[MS2] InAl3N2P2 (#156): volume = 16.0 A^3/atom